At the PBE level, the (010) surface of TaNbGa6 (space group C2/m) (7.7 Å film) shows an E<sub>vac</sub> − E<sub>F</sub> of 4.26 eV.